Computed values

r2SCAN+rVV10 gives the band of the bend of OH bonded to three Ti (the lower in wavenumber of 2 such; 5 modes per cell) on O-capped TiN(111), 1 ML O at next-layer N sites, H on one O in three (cell area 0.9 nm²) (remark: not checked against measurements; an idealized termination) an absolute IR intensity A per cell (E-field perpendicular to the surface) of 0.0 km/mol.
r2SCAN+rVV10 predicts that the band of the antisymmetric Ru-C stretch of CH bonded to two C and Ru (one mode per cell) at the reacting site after the step O-H* + Ru(EtCp)(dmpd) → O-Ru(EtCp)* + Hdmpd (dmpd = 2,4-dimethylpentadienyl) on HfO2(-111) (monoclinic, hydroxylated, terminal OH 2.3/nm², bridging OH 2.3/nm²) (cell area 1.3 nm²) (remark: not checked against measurements; the product may have lower forms) has an absolute IR intensity A per cell (E-field perpendicular to the surface) of 0.2 km/mol.
GGA-PBEsol predicts that the band of the Hf-N stretch of N bonded to two C, Hf and Ir (mixed with the skeletal bend at N bonded to two C, Hf and Ir; one mode per cell) at the reacting site after the step Hf(NMe2)4 → Hf(NMe2)3* + NMe2* on pristine Ir(111) slab (cell area 1.0 nm²) (remark: not checked against measurements; the product may have lower forms) has an absolute IR intensity A per cell (E-field perpendicular to the surface) of 0.7 km/mol.
GGA-PBEsol predicts that the band of the Si-Si stretch of SiH3 bonded to Si (mixed with the motion of the slab's own bonds; one mode per cell) at the reacting site after the step SiH3CH3(g) → SiH3* + CH3* (at the two atoms of one dimer (bare Si and bare Si)) on otherwise H-terminated Si(001)-2×1 (cell area 2.4 nm²) (remark: not checked against measurements; the product may have lower forms) has an absolute IR intensity A per cell (E-field perpendicular to the surface) of 0.3 km/mol.
rev-vdW-DF2 predicts that the band of the skeletal bend at C bonded to O, Ru and two W (mixed with the symmetric Ru-C stretch of CH2 bonded to C and Ru; 2 modes per cell) at the reacting site after the step Ru(dmbd)(CO)3 → Ru(dmbd)(CO)2* + CO* (dmbd = 2,3-dimethylbutadiene) on pristine W(110) slab (cell area 1.1 nm²) (remark: not checked against measurements; the product may have lower forms) has an absolute IR intensity A per cell (E-field perpendicular to the surface) of 3.2 km/mol.
r2SCAN+rVV10 gives the band of the O-H stretch of OH bonded to Si (one mode per cell) at the reacting site after the step O-HfCl3* + MeNH2 → O-HfCl2(NHMe)* + HCl (earlier: HfCl4 binds at O-H and loses Cl as HCl) on OH-terminated α-cristobalite SiO2(101) with 4.9 single Si-OH groups per nm² (cell area 1.6 nm²) (remark: not checked against measurements; the product may have lower forms) an absolute IR intensity A per cell (E-field perpendicular to the surface) of 6.4 km/mol.
r2SCAN+rVV10 predicts that the band of the Al-C stretch of CH3 bonded to Al and Mo (mixed with the Mo-C stretch of CH3 bonded to Al and Mo; one mode per cell) at the reacting site after the step AlHMe2 → AlMe2* + H* on bare Mo(110) (1.1 nm² cell) (remark: not checked against measurements; the product may have lower forms) has an absolute IR intensity A per cell (E-field perpendicular to the surface) of 3.5 km/mol.
GGA-PBEsol gives the band of the Ti-Cl stretch of Cl bonded to Ti (one mode per cell) at the reacting site before the step TiCl3* → TiCl2* + Cl* (earlier: TiCl4 dissociates at its bond to Cl) on pristine Ru(0001) slab (cell area 1.0 nm²) (remark: not checked against measurements) an absolute IR intensity A per cell (E-field perpendicular to the surface) of 33 km/mol.
r2SCAN+rVV10 gives the band of the bend of OH bonded to Si (one mode per cell) at the reacting site after the step O-H* + SiMe3(NMe2) → O-SiMe3* + HNMe2 on (0001) face of beta-Si3N4 carrying 6.0 OH sites and 6.0 NH sites per nm² (cell area 1.5 nm²) (remark: not checked against measurements; the product may have lower forms) an absolute IR intensity A per cell (E-field perpendicular to the surface) of 0.0 km/mol.
r2SCAN+rVV10 gives the band of the rock of CH3 bonded to Si (the highest in wavenumber of 3 such; 3 modes per cell) at the reacting site after the step SiMe3(NMe2) → SiMe3* + NMe2* on clean GaAs(110) slab (cell area 1.4 nm²) (remark: not checked against measurements; the product may have lower forms) an absolute IR intensity A per cell (E-field perpendicular to the surface) of 51 km/mol.
r2SCAN+rVV10 gives the band of the bend of GeH bonded to Ge and two Si (the higher in wavenumber of 2 such; one mode per cell) at the reacting site after the step O-H* + MoO2Cl2 → O-MoO2Cl* + HCl on Si0.5Ge0.5(100) with OH on the Si atom and H on the Ge atom of every dimer, alternating sides along the row (cell area 1.2 nm²) (remark: not checked against measurements; one random arrangement of the alloy; the product may have lower forms) an absolute IR intensity A per cell (E-field perpendicular to the surface) of 0.6 km/mol.
GGA-PBEsol predicts that the band of the bend of OH bonded to two Al (the 4th highest in wavenumber of 4 such; one mode per cell) at the reacting site after the step O-H* + Si(nPr)Cl3 → O-Si(nPr)Cl2* + HCl on hydroxylated alpha-Al2O3 (0001) carrying 15.3 × 10¹⁴ bridging OH/cm² (cell area 1.4 nm²) (remark: not checked against measurements; the product may have lower forms; less sure, as it couples to atoms that were held; rough, from few k-points) has an absolute IR intensity A per cell (E ∥ surface, both directions summed) of 45 km/mol.
rev-vdW-DF2 predicts that the band of the O-H stretch of hydrogen-bonded OH bonded to Al and In (one mode per cell) at the reacting site after the step O-AlCl2* + H2O → O-AlCl(OH)* + HCl (earlier: AlCl3 monomer binds at O-H and loses Cl as HCl) on amorphous InGaZnO4 surface with 6.9 OH groups per nm² (cell area 1.2 nm²) (remark: not checked against measurements; one small patch, and a learned potential made the glass; the product may have lower forms) has an absolute IR intensity A per cell (E-field perpendicular to the surface) of 100 km/mol.
GGA-PBEsol gives the band of the antisymmetric La-F stretch of F bonded to three La (mixed with the antisymmetric La-F stretch of F bonded to four La; La-F stretch of F bonded to three La; 4 modes per cell) on fluorinated hexagonal La2O3(0001), with 15.0 F per nm² (cell area 1.2 nm²) (remark: not checked against measurements; one of several forms of this termination; less sure, as it couples to atoms that were held; rough, from few k-points) an absolute IR intensity A per cell (E ∥ surface, both directions summed) of 470 km/mol.
GGA-PBEsol gives the band of the rock of CH3 bonded to N (mixed with the antisymmetric N-C stretch of CH3 bonded to N; the 3rd highest in wavenumber of 3 such; 6 modes per cell) at the reacting site after the step O-H* + Hf(NMe2)4 → O-Hf(NMe2)3* + HNMe2 on OH/H-terminated Ge(100)-(2×1) (one of each per dimer, all OH on the same side of the dimer row) (cell area 1.3 nm²) (remark: not checked against measurements; another conformer than in r2SCAN+rVV10; the product may have lower forms; rough, from few k-points) an absolute IR intensity A per cell (E ∥ surface, both directions summed) of 15 km/mol.
GGA-PBEsol gives the band of the O-H stretch of weakly hydrogen-bonded OH bonded to Si (one mode per cell) on amorphous Si2N2O with surface NH2 (1.7 nm⁻²), OH (3.4 nm⁻²) and NH (3.4 nm⁻²) (cell area 1.2 nm²) (remark: not checked against measurements; one small patch, and a learned potential made the glass) an absolute IR intensity A per cell (E-field perpendicular to the surface) of 13 km/mol.
GGA-PBEsol predicts that the band of the symmetric C-H stretch of CH3 bonded to Si (3 modes per cell) at the reacting site after the step O-H* + SiMe3(NMe2) → O-SiMe3* + HNMe2 on hydroxylated bixbyite Y2O3(111), with 3.1 bridging OH per nm² (1.9 nm² cell) (remark: not checked against measurements; the product may have lower forms) has an absolute IR intensity A per cell (E-field perpendicular to the surface) of 3.2 km/mol.
rev-vdW-DF2 gives the band of the Hf-O stretch of O bonded to Hf and Zn (one mode per cell) at the reacting site after the step O-H* + HfCl4 → O-HfCl3* + HCl on hydroxylated (0001) face of wurtzite-phase ZnO with bridging OH at an areal density of 5.6 nm⁻² (cell area 1.1 nm²) (remark: not checked against measurements; the slab has an unscreened polarization field; the product may have lower forms) an absolute IR intensity A per cell (E-field perpendicular to the surface) of 64 km/mol.
r2SCAN+rVV10 gives the band of the scissor of BH2 bonded to Si (one mode per cell) at the reacting site after the step BH3(g) → BH2* + H* (at the two atoms of one dimer (bare Si and bare Si)) on adsorbate-free Si0.25Ge0.75(001)-2×1 (cell area 2.5 nm²) (remark: not checked against measurements; the product may have lower forms) an absolute IR intensity A per cell (E-field perpendicular to the surface) of 12 km/mol.
r2SCAN+rVV10 gives the band of the rock of CH3 bonded to Si (the higher in wavenumber of 2 such; 3 modes per cell) at the reacting site after the step O-H* + SiMe3(NMe2) → O-SiMe3* + HNMe2 on hydroxylated (-111) face of monoclinic-phase ZrO2 with bridge-bonded OH at an areal density of 4.5 nm⁻² (cell area 1.3 nm²) (remark: not checked against measurements; the product may have lower forms) an absolute IR intensity A per cell (E-field perpendicular to the surface) of 1.5 km/mol.
rev-vdW-DF2 predicts that the band of the rock of NH2 bonded to Al (mixed with the Al-N stretch of NH2 bonded to Al; 4 modes per cell) at the reacting site before the step N-H* + Hf(NMe2)4 → N-Hf(NMe2)3* + HNMe2 on NH2/H-terminated AlN(10-10) (one NH2 on each surface Al, one H on each surface N) (cell area 0.9 nm²) (remark: not checked against measurements; less sure, as it couples to atoms that were held) has an absolute IR intensity A per cell (E-field perpendicular to the surface) of 71 km/mol.